DFT results

DFT-PBEsol predicts that a $\mathrm{Sc_{Zr}}$ center (8-fold site) in hexagonal Zr$_{5}$Pb$_{3}$ [P6$_{3}$/mcm] (substitution level 1/20) has a density of states within about 0.4 eV of the Fermi energy of 0.726 states/eV per atom.
GAM predicts that TiCu3S4 [P-43m] has a density of states within about 0.4 eV of the Fermi energy of 0.716 states/eV per atom.
DFT-r2SCAN gives a neutral Al-on-Mg antisite (next to 2 Cu and 10 Mg) in Mg14CuAl [P-6m2] (48-atom cell) (remark: doubtful) a density of states within about 0.4 eV of the Fermi energy of 0.326 states/eV per atom.
DFT-r2SCAN predicts that hexagonal MgFe$_{2}$ [P6$_{3}$/mmc] has a density of states within about 0.4 eV of the Fermi energy of 0.694 states/eV per atom, a spin polarization near E$_{F}$ of -49.88 % and a maximum local spin moment of 2.740 Bohr magnetons.
SOGGA gives a $\mathrm{V_{Ti}}^{0}$ center in cubic TiMoMn$_{4}$ [F$\bar{4}$3m] (supercell size: 24 atoms) a density of states within about 0.4 eV of the Fermi energy of 1.364 states/eV per atom.
DFT-HSE06 predicts that a $\mathrm{Cd_{Pd}}$ center in monoclinic Sr$_{2}$PdNiAs$_{4}$ [Pm] (substitution level 1/4) (remark: doubtful: the average over energy may be far from the value at the Fermi level itself, and can even change the other way) has a density of states within about 0.4 eV of the Fermi energy of 0.312 states/eV per atom.
DFT-PBEsol gives a $\mathrm{As_{Sn}}$ center in antiperovskite Co$_{3}$SnC [Pm$\bar{3}$m] (substitution level 1/7) (remark: doubtful: the average over energy may be far from the value at the Fermi level itself, and can even change the other way) a density of states within about 0.4 eV of the Fermi energy of 0.861 states/eV per atom.
vdW-DF-cx gives Sc3HfAl8 [R3m] a density of states within about 0.4 eV of the Fermi energy of 0.507 states/eV per atom.